Computed values

* BiSc2O2 (space group I4/mmm): r²SCAN E<sub>form</sub> -2.78 eV per atom
* Hf2Mo3B4 (space group Pnma): r²SCAN E<sub>form</sub> -0.72 eV per atom
* CaVNiP<sub>2</sub> (space group I-4m2, No. 119): r²SCAN E<sub>form</sub> -0.97 eV per atom
* Rb<sub>3</sub>LaPm<sub>2</sub>S<sub>6</sub> (space group C2/m, No. 12): r2SCAN+rVV10 E<sub>form</sub> -2.16 eV per atom